r2SCAN+D4 gives Al2AgTe4 (No. 111) an E_form of -0.38 eV per atom.